First-principles data

compound  symmetry  functional  remark  heat of formation [eV/atom]
Fr3Cs2AgSbP  R3m  DFT-PBEsol  -  -0.28
AlW2NbC2  #194  DFT (LDA)  doubtful: it includes the strain energy of another functional's geometry  -0.24
SnInAu2  #160  optB88-vdW  doubtful: it includes the strain energy of another functional's geometry  -0.03
SnIn4Au3  #99  TPSS  doubtful: it includes the strain energy of another functional's geometry  -0.09
PtSnNbS6  #146  r2SCAN+rVV10  -  -0.69
Ru2ReY2  #71  r2SCAN+rVV10  -  -0.24
Tl2ScInSe4  #10  PET-OMat-S (machine-learned potential)  -  -0.87
BiRbS2  #160  TM  -  -0.88
Bi2InTe4  #55  hybrid DFT (HSE06)  doubtful: it includes the strain energy of another functional's geometry  -0.16
TiZnF6  #163  SevenNet-0 (machine-learned potential)  -  -2.96
TiFe3Bi3CaO12  #146  hybrid DFT (HSE06)  -  -1.85
FeOsBaO6  #162  DFT-PBEsol  -  -1.57
Fe2PtAu3Ir2  Pmmm  MACE-MPA-0 (machine-learned potential)  -  0.19
NiPdK2H6  #164  BLYP  doubtful: it includes the strain energy of another functional's geometry  -0.20
CuNi2  #10  DFT (r2SCAN)  doubtful: it includes the strain energy of another functional's geometry  0.05
HgSnPbSe3  #44  DFT (r2SCAN)  -  -0.38
SrCaSe4  P4/nbm  DFT (r2SCAN)  -  -1.52
Pd2Fe7  #164  DFT-PBEsol  -  0.10
Hf3Co2Ge4  #12  BEEF-vdW  doubtful: it includes the strain energy of another functional's geometry  -0.47
Ga4Cd5Au  #166  SG4  doubtful: it includes the strain energy of another functional's geometry  0.01
Ag3I2ClBr6  #12  SOGGA  -  -0.31
FeCo3Pt3  R3m  MACE-MPA-0 (machine-learned potential)  -  -0.03
HgCu2Au  #119  DFT-PBEsol  -  0.04
PtBr2I2  #65  HSE06+D3(BJ)  doubtful: it includes the strain energy of another functional's geometry  -0.54